| formula | symmetry | system | theory | remark | result |
|---|---|---|---|---|---|
| HfO₂ (hafnia) | Pca2₁ | complex formed by substitutional Sc on the Hf site and interstitial H, minimum-energy configuration at every charge state | r²SCAN | not checked against measurements | P_min (q = 0), lowest principal value of the elastic dipole tensor Pij (P > 0 for expansion) -0.4 eV; second-largest principal component of the elastic dipole tensor for charge state 0 (positive if the defect expands the lattice) 2.5 eV; largest principal value of the elastic dipole tensor in charge state 0 (positive for lattice expansion) 4.8 eV |
| α-Al2O3 | R-3c | Ca on Al's site next to La on Al's site, in its lowest form at each charge | DD-r2SCAN | not checked against measurements | algebraically smallest eigenvalue of Pij, the elastic dipole tensor, in the -1 charge state with EF at the valence-band edge (positive if the crystal expands) 26.5 eV; P2 (principal elastic dipole components ordered P1 ≤ P2 ≤ P3, positive = expansive), q = -1, EF = E_VBM 62.1 eV; P1 in the -1 charge state for EF = Ev (elastic dipole principal values ordered P1 ≥ P2 ≥ P3, positive for dilatation of the crystal) 65.7 eV |
| 3C-silicon carbide | - | complex formed by a Si vacancy and interstitial H, minimum-energy configuration at every charge state | HSE06 | the spin is unsure; not checked against measurements | algebraically smallest eigenvalue of Pij, the elastic dipole tensor, in the -1 charge state with EF at the valence-band edge (positive if the crystal expands) 3.1 eV; P2 (principal elastic dipole components ordered P1 ≤ P2 ≤ P3, positive = expansive), q = -1, EF = E_VBM 3.1 eV; P1 in the -1 charge state for EF = Ev (elastic dipole principal values ordered P1 ≥ P2 ≥ P3, positive for dilatation of the crystal) 7.0 eV |
| monoclinic ZrO2 | P21/c | C on O's site next to La on Zr's site, in its lowest form at each charge | DD-r2SCAN | the supercell may bias an open shell's anisotropy; not checked against measurements | P_min (q = 0), lowest principal value of the elastic dipole tensor Pij (P > 0 for expansion) 16.3 eV; second-largest principal component of the elastic dipole tensor for charge state 0 (positive if the defect expands the lattice) 23.7 eV; largest principal value of the elastic dipole tensor in charge state 0 (positive for lattice expansion) 31.7 eV |
| low quartz (silicon dioxide) | - | complex formed by substitutional C on the O site and substitutional Ge on the Si site, minimum-energy configuration at every charge state | HSE06 | the supercell may bias an open shell's anisotropy; not checked against measurements | P_min (q = 0), lowest principal value of the elastic dipole tensor Pij (P > 0 for expansion) -0.7 eV; second-largest principal component of the elastic dipole tensor for charge state 0 (positive if the defect expands the lattice) 1.2 eV; largest principal value of the elastic dipole tensor in charge state 0 (positive for lattice expansion) 8.1 eV |
| GaN (gallium(III) nitride) | - | complex formed by substitutional Mn on the Ga site and substitutional Zn on the Ga site, minimum-energy configuration at every charge state | r²SCAN | not checked against measurements | algebraically smallest eigenvalue of Pij, the elastic dipole tensor, in the -1 charge state with EF at the valence-band edge (positive if the crystal expands) -0.4 eV; P2 (principal elastic dipole components ordered P1 ≤ P2 ≤ P3, positive = expansive), q = -1, EF = E_VBM 4.6 eV; P1 in the -1 charge state for EF = Ev (elastic dipole principal values ordered P1 ≥ P2 ≥ P3, positive for dilatation of the crystal) 5.9 eV |